Calculated properties

When V<sub>As</sub>–Se<sub>As</sub> in CuAu-I ordered InGaAs<sub>2</sub> (an ordered alloy, in the lowest form on its migration path) is calculated with r²SCAN (remark: the pair may not be bound; a rival form or path lies close; not checked against measurements), the Ω<sub>rel</sub> for q = +2 with E<sub>F</sub> at the valence-band maximum is -2.9 Å^3 and the relaxation volume (charge state +2, electron reservoir at the CBM) is 27.8 Å^3.
We ran r²SCAN on Ge<sub>Y</sub>–F<sub>O</sub> in bixbyite Y<sub>2</sub>O<sub>3</sub> (charge 0, on the Y site with 6 O at 2.28 Å, atom: Ge with 3 O at 1.95 to 2.04 Å, part of the defect) and found that its net Bader charge on Ge in the ground state is 1.29 e.
We ran r²SCAN on O<sub>i</sub>–C<sub>Ge</sub> in diamond-cubic Ge (at the measured lattice, charge 0, Cs symmetry) and found that its mean O–Ge distance over 2 neighbors of the defect O atom in a 64-site cell with one k-point is 1.770 Å, its mean C–Ge distance over 4 neighbors of the defect C atom in a 64-site cell with one k-point is 2.085 Å and its total spin magnetic moment is 0 μ_B.
When HfO<sub>2</sub> (polar orthorhombic, No. 29) doped with Mg and Ta on 3.12% and 6.25% of the cation sites respectively (stress-free, one quasi-random Hf29Ta2MgO64 cell, uniform polarization reversal with the polar and spacer layers swapping roles) is calculated with PBEsol (remark: the same calculation in r2SCAN+rVV10 missed its lab check; real films switch at far lower fields), the intrinsic coercive field from max. dE/dP along the path, forward switching is 14.5 MV/cm and the intrinsic E<sub>c</sub> from the steepest slope of the path (backward) is 15.5 MV/cm.